DFT results

compound & space group & system & method & remark & result \\
\hline
SrTi3O7 & P21/m & +2% uniaxial strain along [100] & DFT-PBEsol & - & hole mass (harmonic mean over directions) 2.280 m_e; energy relative to the unstrained cell 2.059 meV/atom; uniaxial stress, positive in tension 2.857 GPa \\
TlLiZnS₂ & #119 & - & AM05 & - & hole mass (harmonic mean over directions) 0.496 m_e; shear modulus (Hill average) 18.27 GPa; Young's modulus (Hill average) 47.54 GPa; elastic constant C11 82.55 GPa; elastic constant C12 24.37 GPa \\
MgSc2O4 & Cmce & on the lattice of MgLu2O4 & DFT (r2SCAN) & doubtful & hole mass (harmonic mean over directions) 1.183 m_e \\
CsPo & Pbam & +2% biaxial strain in the (001) plane & DFT-PBEsol & - & hole mass (harmonic mean over directions) 0.466 m_e; energy relative to the unstrained cell 1.754 meV/atom; mean in-plane stress, positive in tension 0.339 GPa \\
KSc₂NbO₆ & #146 & - & TASK & doubtful & hole mass (harmonic mean over directions) 2.152 m_e \\
Al₂NP & #31 & - & sX-LDA & doubtful & hole mass (harmonic mean over directions) 0.373 m_e \\
Sr3Sc2O6 & I4/mmm & - & optB88-vdW & - & hole mass (harmonic mean over directions) 1.284 m_e \\
Sc4Se3Te3 & R-3m & +0.75% biaxial strain in the (0001) plane & rev-vdW-DF2 & doubtful: the gap is so narrow that the bands may be inverted & hole mass (harmonic mean over directions) 0.284 m_e \\
ordered Sn₀.₂₅Ge₀.₁₂₅Si₀.₆₂₅ & #35 & - & DFT (r2SCAN) & - & hole mass (harmonic mean over directions) 0.160 m_e \\
C₆Br₄S₄ & #14 & - & rVV10 & - & hole mass (harmonic mean over directions) 1.185 m_e \\
Al₂BNP₂ & #8 & - & DFT (r2SCAN) & - & hole mass (harmonic mean over directions) 0.393 m_e \\
YSbO4 & I41/amd & - & DFT-PBEsol & doubtful & hole mass (harmonic mean over directions) 1.734 m_e \\
C₈H₁₀P₂ & #14 & at 2 gigapascals & rVV10 & doubtful & hole mass (harmonic mean over directions) 2.627 m_e \\
Ti₂SiGeO₈ & #119 & - & DFT-PBEsol & - & hole mass (harmonic mean over directions) 2.000 m_e; shear modulus (Hill average) 91.25 GPa; Young's modulus (Hill average) 241.4 GPa; elastic constant C11 365.3 GPa; elastic constant C12 119.7 GPa \\
C2H4N2S2 & P21/c & at 3 GPa & rVV10 & doubtful & hole mass (harmonic mean over directions) 2.200 m_e \\
ScInN2 & P3m1 & -3.6% uniaxial strain along [0001] & DFT (r2SCAN) & - & hole mass (harmonic mean over directions) 0.567 m_e; energy relative to the unstrained cell 1.459 meV/atom; uniaxial stress, positive in tension -0.586 GPa \\
C₂H₆N₄Se₂ & #14 & +1% (001) biaxial strain & DFT (LDA) & - & hole mass (harmonic mean over directions) 1.371 m_e \\
Cs2NiBr5 & P4/mmm & - & r²SCAN+rVV10 & doubtful & hole mass (harmonic mean over directions) 1.085 m_e \\
Sr₂Ca₂Sb₂S & #139 & +4.5% shear, axes [001] and [110] & DFT-PBEsol & - & hole mass (harmonic mean over directions) 0.309 m_e; energy relative to the unstrained cell 3.790 meV/atom; shear stress 0.843 GPa \\
C4H6O2Te2 & P-1 & - & TASK & - & hole mass (harmonic mean over directions) 1.898 m_e \\
Cs2H2Te & C2/c & +2% biaxial strain in the (010) plane & hybrid DFT (HSE06) & doubtful & hole mass (harmonic mean over directions) 2.026 m_e \\
tetragonal scheelite BiVO4 & I41/a & +0.8% biaxial strain in the (001) plane & r²SCAN+SOC & - & hole mass (harmonic mean over directions) 1.143 m_e; energy relative to the unstrained cell 1.112 meV/atom; mean in-plane stress, positive in tension 1.732 GPa \\
In₃AlGaP₂As₃ & #6 & uniaxial strain ε = -0.8% along [001] & DFT-PBEsol & doubtful: the gap is so narrow that the bands may be inverted & hole mass (harmonic mean over directions) 0.080 m_e \\
ZrP₂O₆H₂ & #164 & +1.6% (0001) biaxial strain & DFT (LDA) & - & hole mass (harmonic mean over directions) 1.908 m_e \\